First-principles data

tetragonal ordered KBa₀.₅Sr₀.₅Sb (P4̄m2, No. 115); PBEsol (remark: doubtful); static dielectric constant ε_0 9.8
cubic As1 B1 O4 (F4̄3m, No. 216), cell parameters taken from BNbO₄; PBEsol (remark: doubtful: two programs disagree under PBEsol); static dielectric constant ε_0 15.0
brownmillerite Ba₂In₂O₅; r2SCAN; static dielectric constant ε_0 14.3
orthorhombic F1 H2 Na3 (Immm, No. 71); r2SCAN; static dielectric constant ε_0 6.9
SbTaO4 (Cmc21); r2SCAN; static dielectric constant ε_0 28.7
rhombohedral Mg1 O6 Sn1 Ti1 Zn1 (R3, No. 146); r²SCAN+D3(BJ); static dielectric constant ε_0 16.5
rhombohedral Ag1 O1 S1 Y1 (R3̄m, No. 166); PBEsol (remark: doubtful); static dielectric constant ε_0 14.8
tetragonal ordered Sn₀.₇₅Ge₀.₂₅O₂ (P4̄m2, No. 115), (110)-plane biaxial strain: -2%; r²SCAN+D3(BJ)-ATM; static dielectric constant ε_0 15.3
rhombohedral Al2 Bi1 La1 O6 (R3, No. 146), (0001)-plane biaxial strain: +2%; PBEsol; static dielectric constant ε_0 53.3
trigonal Cd1 F6 Ga1 In1 (P312, No. 149), (0001)-plane biaxial strain: +2.4%; PBEsol; static dielectric constant ε_0 11.8
tetragonal Ga1 In1 Se4 Zn1 (I4̄, No. 82); N12 (remark: doubtful); static dielectric constant ε_0 10.9
monoclinic Li2 Na2 O4 Sn1 (C2/m, No. 12), +3% [100] uniaxial strain; PBEsol; static dielectric constant ε_0 8.0
orthorhombic Pt1 Rb2 Se2 (Immm, No. 71); PBEsol; static dielectric constant ε_0 9.7
Mg2SiO4 (P-3m1), +3% biaxial strain in the (0001) plane, other dimensions held; PBEsol; static dielectric constant ε_0 11.0 [measured: unstrained Mg2SiO4 (forsterite, Pnma): static permittivity = 6.2 (at 1 MHz)]
tetragonal ordered LuTa₀.₅Nb₀.₅O₄ (I4̄, No. 82); PBEsol; static dielectric constant ε_0 24.4
chalcopyrite MgSiAs₂, external pressure of 2 GPa; r2SCAN; static dielectric constant ε_0 10.6
Na3GaI4 (I4/mmm); r2SCAN; static dielectric constant ε_0 16.0
monoclinic Ag1 Ga4 In1 S3 Se4 Te1 (Cm, No. 8); PBEsol (remark: doubtful); static dielectric constant ε_0 12.2
cubic Ba1 Mg1 Mo1 O6 Sr1 (F4̄3m, No. 216), external pressure of 15 GPa; PBEsol; static dielectric constant ε_0 21.5
scheelite-type LuAsO₄; PBEsol; static dielectric constant ε_0 13.3
monoclinic Bi1 Na2 Se1 Te3 Y1 (Pm, No. 6), (010)-plane biaxial strain: -2%; r2SCAN; static dielectric constant ε_0 21.7
monoclinic ordered Sc₀.₅In₀.₂₅Al₀.₂₅N (P2/m, No. 10); N12; static dielectric constant ε_0 58.2
monoclinic Bi1 O8 Sb3 (C2, No. 5); PBEsol; static dielectric constant ε_0 22.8
trigonal Ca1 O6 Sn1 W1 (P312, No. 149); r²SCAN+D3(BJ)-ATM; static dielectric constant ε_0 17.1